{"formula": "BaPbHgO2Br2", "sg": "Cm", "xc": "DD-r2SCANH", "theoretical band gap [eV]": 4.70}
{"formula": "Cr6C5", "sg": "C2/m", "xc": "HSE06", "theoretical band gap [eV]": 0.00}